With r2SCAN+rVV10 shifted to the HSE06 gap, we obtain for C₈H₆MoO₃ in P2₁/c a refractive index at 589 nm (along c) of 1.90, a refractive index at 589 nm (along b) of 2.01 and a refractive index at 589 nm (perpendicular to the bc plane) of 2.01.

Calculations on Na₂Zn(SeO₄)₂·2H₂O in P1̄ with DFT-r2SCAN yield an electrons per atom (filled shells, O 2p) of 5.0 and a band centre from the valence band top (filled shells, O 2p) of -2.46 eV.